the reaction Al(CH2CHCH2)Cl2* → AlCl2* + CH2CHCH2* on Al/Co-terminated CoAl(110)
functional: harmonic transition-state theory on r2SCAN+rVV10//rev-vdW-DF2
remark: the same calculation in rev-vdW-DF2 missed its lab check on barriers; the saddle has no imaginary mode on a rigid slab; the slab's lower magnetic state isn't used
base-10 logarithm of the forward reaction rate constant in s⁻¹ at 200 °C: 12.3
base-10 logarithm of the forward reaction rate constant in s⁻¹ at 300 °C: 12.4
base-10 logarithm of the forward reaction rate constant in s⁻¹ at 400 °C: 12.4
log10 kb (s⁻¹ per site, unit coverages) at 300 °C: 10.0
log10 of the fraction of gas-phase collisions with the surface that lead to reaction at 300 °C: 0.0

*OC(O)CC(O)CFO → *OC(O)CC(O)CO + *F over Cu(111)
functional: harmonic transition-state theory on RPBE//rev-vdW-DF2
remark: a lower path, on which other bonds change too, may exist
base-10 logarithm of the forward reaction rate constant in s⁻¹ at 200 °C: -0.5
base-10 logarithm of the forward reaction rate constant in s⁻¹ at 300 °C: 2.0
base-10 logarithm of the forward reaction rate constant in s⁻¹ at 400 °C: 3.8
log10 kb (s⁻¹ per site, unit coverages) at 300 °C: 6.9

the reaction AlH3F* → AlH3* + F* on Al-terminated RuAl(100)
functional: harmonic transition-state theory on optB88-vdW//rev-vdW-DF2
remark: the same calculation in rev-vdW-DF2 missed its lab check on barriers
base-10 logarithm of the forward reaction rate constant in s⁻¹ at 200 °C: 5.0
base-10 logarithm of the forward reaction rate constant in s⁻¹ at 300 °C: 6.5
base-10 logarithm of the forward reaction rate constant in s⁻¹ at 400 °C: 7.6
log10 kb (s⁻¹ per site, unit coverages) at 300 °C: 9.6

*BBr3 → *BBr2 + *Br over W(110)
functional: harmonic transition-state theory on RPBE//rev-vdW-DF2
remark: the saddle is mainly another motion than the bond's breaking
base-10 logarithm of the forward reaction rate constant in s⁻¹ at 200 °C: 11.0
base-10 logarithm of the forward reaction rate constant in s⁻¹ at 300 °C: 11.3
base-10 logarithm of the forward reaction rate constant in s⁻¹ at 400 °C: 11.4
log10 kb (s⁻¹ per site, unit coverages) at 300 °C: -10.7
log10 of the fraction of gas-phase collisions with the surface that lead to reaction at 300 °C: -6.6

reaction Ru(dmbd)(CO)3* → Ru(CO)3* + dmbd* on Ru(0001) precovered with 7.5 O per nm², 1.59 nm² cell, dmbd: 2,3-dimethylbutadiene
functional: harmonic transition-state theory on RPBE//rev-vdW-DF2
remark: an adsorbed state may be short-lived; a lower path may have been missed; only an estimate, as no saddle converged; may be too fast, as any rise to the separated fragments isn't counted; the reactant is unbound in this method, so this means little
base-10 logarithm of the forward reaction rate constant in s⁻¹ at 200 °C: 9.4
base-10 logarithm of the forward reaction rate constant in s⁻¹ at 300 °C: 10.5
base-10 logarithm of the forward reaction rate constant in s⁻¹ at 400 °C: 11.2

dissociation of adsorbed COH into adsorbed OH and C on Si/Ti-terminated C54 TiSi2(131) (a < b < c setting)
functional: harmonic transition-state theory on optB88-vdW//rev-vdW-DF2
remark: the same calculation in rev-vdW-DF2 missed its lab check on barriers; the surface itself rearranges
base-10 logarithm of the forward reaction rate constant in s⁻¹ at 200 °C: 11.2
base-10 logarithm of the forward reaction rate constant in s⁻¹ at 300 °C: 11.6
base-10 logarithm of the forward reaction rate constant in s⁻¹ at 400 °C: 11.9
log10 kb (s⁻¹ per site, unit coverages) at 300 °C: -3.1

ring cleavage of surface-bound cyclo[C(C)CCHCHCH] to give the open-chain species CCHCHCHCC* on Ir(111)
functional: harmonic transition-state theory on r2SCAN+rVV10//rev-vdW-DF2
remark: the same calculation in rev-vdW-DF2 missed its lab check on barriers
base-10 logarithm of the forward reaction rate constant in s⁻¹ at 200 °C: 3.2
base-10 logarithm of the forward reaction rate constant in s⁻¹ at 300 °C: 5.1
base-10 logarithm of the forward reaction rate constant in s⁻¹ at 400 °C: 6.4
common logarithm of the rate constant of the back reaction in s⁻¹ at 300 °C: 2.0

decomposition of chemisorbed or physisorbed BBB to surface-bound B2 and B on Al/Ni-terminated NiAl(110)
functional: harmonic transition-state theory on rev-vdW-DF2
remark: this method missed its lab check on barriers; the saddle has no imaginary mode on a rigid slab; the surface itself rearranges
base-10 logarithm of the forward reaction rate constant in s⁻¹ at 200 °C: 0.9
base-10 logarithm of the forward reaction rate constant in s⁻¹ at 300 °C: 2.9
base-10 logarithm of the forward reaction rate constant in s⁻¹ at 400 °C: 4.4

Ti(CH3)2Cl2* → Ti(CH3)Cl2* + CH3* reaction on aluminum-terminated γ-TiAl(110)
functional: harmonic transition-state theory on optB88-vdW//rev-vdW-DF2
remark: the same calculation in rev-vdW-DF2 missed its lab check on barriers
base-10 logarithm of the forward reaction rate constant in s⁻¹ at 200 °C: 6.2
base-10 logarithm of the forward reaction rate constant in s⁻¹ at 300 °C: 7.6
base-10 logarithm of the forward reaction rate constant in s⁻¹ at 400 °C: 8.5
log10 kb (s⁻¹ per site, unit coverages) at 300 °C: 9.0

the reaction SiC* → C* + Si* on Co/Si-terminated CoSi(100)
functional: harmonic transition-state theory on optB88-vdW//rev-vdW-DF2
remark: the same calculation in rev-vdW-DF2 missed its lab check on barriers
base-10 logarithm of the forward reaction rate constant in s⁻¹ at 200 °C: 2.2
base-10 logarithm of the forward reaction rate constant in s⁻¹ at 300 °C: 4.1
base-10 logarithm of the forward reaction rate constant in s⁻¹ at 400 °C: 5.3

the reaction CH2CNCH2* → CH2N* + CH2C* on Al-terminated θ-CuAl2(001)
functional: harmonic transition-state theory on RPBE//rev-vdW-DF2
remark: the surface itself rearranges; the barrier may be too low, as DFT didn't follow the whole path
base-10 logarithm of the forward reaction rate constant in s⁻¹ at 200 °C: 3.2
base-10 logarithm of the forward reaction rate constant in s⁻¹ at 300 °C: 5.2
base-10 logarithm of the forward reaction rate constant in s⁻¹ at 400 °C: 6.7

surface reaction C5H5* → cyclo[CCHCHCHCH]* + H* over Mo(111)
functional: harmonic transition-state theory on RPBE//rev-vdW-DF2
base-10 logarithm of the forward reaction rate constant in s⁻¹ at 200 °C: 2.9
base-10 logarithm of the forward reaction rate constant in s⁻¹ at 300 °C: 4.6
base-10 logarithm of the forward reaction rate constant in s⁻¹ at 400 °C: 5.8
log10 kb (s⁻¹ per site, unit coverages) at 300 °C: 4.3

decomposition of adsorbed CH3OH to adsorbed CH3 and adsorbed OH on Rh(111) with 6.0 preadsorbed Cl atoms per nm², 1.01 nm² cell
functional: harmonic transition-state theory on optB88-vdW//rev-vdW-DF2
remark: the same calculation in rev-vdW-DF2 missed its lab check on clean surfaces' barriers
base-10 logarithm of the forward reaction rate constant in s⁻¹ at 200 °C: -6.5
base-10 logarithm of the forward reaction rate constant in s⁻¹ at 300 °C: -3.2
base-10 logarithm of the forward reaction rate constant in s⁻¹ at 400 °C: -1.0
log10 kb (s⁻¹ per site, unit coverages) at 300 °C: -1.5
base-10 logarithm of the reaction probability per incident gas molecule at 300 °C, if not blocked by the layer: -13.0

reaction Mo((CH3)3CN)* → Mo(CH3C(CH2)(CH3)N)* + H* on Si-terminated hexagonal MoSi2(10-11)
functional: harmonic transition-state theory on r2SCAN+rVV10//rev-vdW-DF2
remark: the same calculation in rev-vdW-DF2 missed its lab check on barriers
base-10 logarithm of the forward reaction rate constant in s⁻¹ at 200 °C: -5.1
base-10 logarithm of the forward reaction rate constant in s⁻¹ at 300 °C: -2.1
base-10 logarithm of the forward reaction rate constant in s⁻¹ at 400 °C: 0.0
log10 kb (s⁻¹ per site, unit coverages) at 300 °C: -2.9

decomposition of chemisorbed or physisorbed AlCl2I to surface-bound AlCl2 and I on Al/Ir-terminated IrAl(110)
functional: harmonic transition-state theory on rev-vdW-DF2
remark: this method missed its lab check on barriers
base-10 logarithm of the forward reaction rate constant in s⁻¹ at 200 °C: 12.3
base-10 logarithm of the forward reaction rate constant in s⁻¹ at 300 °C: 12.3
base-10 logarithm of the forward reaction rate constant in s⁻¹ at 400 °C: 12.3
log10 kb (s⁻¹ per site, unit coverages) at 300 °C: 9.8
log10 of the fraction of gas-phase collisions with the surface that lead to reaction at 300 °C: 0.0

reaction Rh(cyclo[CCHCHCHCH])* → Rh* + cyclo[CCHCHCHCH]* on Si-terminated MnP-type RhSi(011) (axes b < a < c)
functional: harmonic transition-state theory on rev-vdW-DF2
remark: this method missed its lab check on barriers; the saddle has no imaginary mode on a rigid slab
base-10 logarithm of the forward reaction rate constant in s⁻¹ at 200 °C: -3.7
base-10 logarithm of the forward reaction rate constant in s⁻¹ at 300 °C: -0.7
base-10 logarithm of the forward reaction rate constant in s⁻¹ at 400 °C: 1.4
log10 kb (s⁻¹ per site, unit coverages) at 300 °C: 8.9

decomposition of chemisorbed or physisorbed NH3 to surface-bound NH2 and H on Hf/N-terminated HfN(100)
functional: harmonic transition-state theory on optB88-vdW//rev-vdW-DF2
remark: the same calculation in rev-vdW-DF2 missed its lab check on barriers; the program warned about an electronic state
base-10 logarithm of the forward reaction rate constant in s⁻¹ at 200 °C: 2.3
base-10 logarithm of the forward reaction rate constant in s⁻¹ at 300 °C: 4.0
base-10 logarithm of the forward reaction rate constant in s⁻¹ at 400 °C: 5.2
log10 kb (s⁻¹ per site, unit coverages) at 300 °C: -1.4
log10 of the fraction of gas-phase collisions with the surface that lead to reaction at 300 °C: -2.0

reaction NbH2(Cp)* → NbH(Cp)* + H* on Si-terminated NbSi2(10-12)
functional: harmonic transition-state theory on optB88-vdW//rev-vdW-DF2
remark: the same calculation in rev-vdW-DF2 missed its lab check on barriers; the surface itself rearranges
base-10 logarithm of the forward reaction rate constant in s⁻¹ at 200 °C: 10.4
base-10 logarithm of the forward reaction rate constant in s⁻¹ at 300 °C: 10.9
base-10 logarithm of the forward reaction rate constant in s⁻¹ at 400 °C: 11.3

transfer of one hydrogen atom from adsorbed MoO(NH3)Cl to the Mo/N-terminated β-Mo2N(001) surface to leave adsorbed MoO(NH2)Cl
functional: harmonic transition-state theory on rev-vdW-DF2
remark: this method missed its lab check on barriers
base-10 logarithm of the forward reaction rate constant in s⁻¹ at 200 °C: 2.1
base-10 logarithm of the forward reaction rate constant in s⁻¹ at 300 °C: 3.9
base-10 logarithm of the forward reaction rate constant in s⁻¹ at 400 °C: 5.2
log10 kb (s⁻¹ per site, unit coverages) at 300 °C: -0.9

CH2NC* → CH2* + CN* step on the Ni/Si-terminated NiSi(010) slab (bulk axes ordered b < a < c)
functional: harmonic transition-state theory on rev-vdW-DF2
remark: this method missed its lab check on barriers
base-10 logarithm of the forward reaction rate constant in s⁻¹ at 200 °C: 2.7
base-10 logarithm of the forward reaction rate constant in s⁻¹ at 300 °C: 4.7
base-10 logarithm of the forward reaction rate constant in s⁻¹ at 400 °C: 6.1
log10 kb (s⁻¹ per site, unit coverages) at 300 °C: -0.3

the reaction WBr* → W* + Br* on Si-terminated tetragonal WSi2(112)
functional: harmonic transition-state theory on RPBE//rev-vdW-DF2
base-10 logarithm of the forward reaction rate constant in s⁻¹ at 200 °C: -1.3
base-10 logarithm of the forward reaction rate constant in s⁻¹ at 300 °C: 1.1
base-10 logarithm of the forward reaction rate constant in s⁻¹ at 400 °C: 2.8
log10 kb (s⁻¹ per site, unit coverages) at 300 °C: 10.0

decomposition of adsorbed Ti(HI)(NH) to adsorbed Ti(NH) and adsorbed HI on N/Ti-terminated TiN(100)
functional: harmonic transition-state theory on r2SCAN+rVV10//rev-vdW-DF2
remark: the same calculation in rev-vdW-DF2 missed its lab check on barriers
base-10 logarithm of the forward reaction rate constant in s⁻¹ at 200 °C: 7.4
base-10 logarithm of the forward reaction rate constant in s⁻¹ at 300 °C: 8.5
base-10 logarithm of the forward reaction rate constant in s⁻¹ at 400 °C: 9.1
log10 kb (s⁻¹ per site, unit coverages) at 300 °C: 12.9

the reaction CHC* → CH* + C* on Si-terminated NiSi2(111)
functional: harmonic transition-state theory on optB88-vdW//rev-vdW-DF2
remark: the same calculation in rev-vdW-DF2 missed its lab check on barriers; the surface itself rearranges
base-10 logarithm of the forward reaction rate constant in s⁻¹ at 200 °C: -10.9
base-10 logarithm of the forward reaction rate constant in s⁻¹ at 300 °C: -6.8
base-10 logarithm of the forward reaction rate constant in s⁻¹ at 400 °C: -3.8
log10 kb (s⁻¹ per site, unit coverages) at 300 °C: 3.5